Calculated properties

According to r²SCAN, calcium titanate-type magnesium aluminum oxide (+3.6% equibiaxial strain in (001)) has a mean in-plane stress, positive in tension of 15.08 GPa.
At the PBEsol level, Sc3WHf3N8 (R-3m) shows a density of 9.186 g/cm³, a mean distance to the nearest neighbour of 2.155 Å, a lattice constant a of 6.263 Å, a lattice constant c of 15.42 Å and a mean distance from the W site to its 6 nearest neighbours of 2.087 Å.
At the r²SCAN level, monoclinic La6Bi3PTe2 (C2/m) shows a density of states within about 0.4 eV of the Fermi level of 0.372 states/eV per atom.
According to PBEsol, rhombohedral RuFeO3 (R3c) has a net magnetic moment of 0.73 μB per atom.